DFT results

At the hybrid DFT (HSE06) level, BaPtAsO6 (space group P312) shows a computed Eg (direct) of 0.97 eV.

At the DFT (r2SCAN) level, Mg4Rh3 (space group I4/mmm) shows a ρ × λ (worst axis) of 12.5 ×10⁻¹⁶ Ω m².

According to DFT (r2SCAN), Na2OsO4 (space group P-62m) has an Os 5d electron count per atom (filled states) of 5.1, a barycentre of the filled part of the Os 5d band referenced to the valence band edge Ev of -5.11 eV, an O 2p electron count per atom (filled states) of 4.9 and a barycentre of the filled part of the O 2p band referenced to the valence band edge Ev of -4.03 eV.

At the DFT (r2SCAN) level, LaRuCu (space group Imma) shows an atomic volume of 18 Å³/atom.

According to r²SCAN+rVV10, Bi2OS2 (space group C2/m) has a computed volume deformation potential of the minimum direct band gap of 0.30 eV and an inverse volume compressibility of 29.0 GPa.

At the DFT (r2SCAN) level, V4MoMn5 (space group P4/mmm) shows an atomic volume of 13 Å³/atom.

According to DFT (r2SCAN), CeCuOS (space group P4/nmm) has a C11 of 170 GPa, a C12 of 49.8 GPa, a C13 of 61.2 GPa, a C33 of 116 GPa, a C44 of 37.0 GPa and a C66 of 47.1 GPa.

At the DFT (r2SCAN) level, Ca8ZnSn2 (space group C2/m) shows a C46 of -0.8 GPa.